r2SCAN+rVV10 gives K2CdI4 (space group P21/m, monoclinic) an average Bader charge of K of 0.85 e, an average Bader charge of Cd of 0.80 e and an average Bader charge of I of -0.62 e.

DFT-r2SCAN gives CoNi9Pt2 (space group P4/mmm, tetragonal) an average Bader charge of Co of 0.24 e, an average Bader charge of Ni of 0.13 e and an average Bader charge of Pt of -0.69 e.